First-principles data

DFT-HSE06 run on Ba4N2FCl [R-3m] finished: lowest optical phonon at the zone centre (negative if imaginary) = 25.32 cm⁻¹